r²SCAN+rVV10 predicts that SiMe3(NEt2) adsorbed on Co(0001), with a full layer of H in fcc hollows (coverage 1.19 per nm², intact) has a shortest adsorbate-surface H(ads)···Co(surf) contact (non-bonded) of 3.05 Å.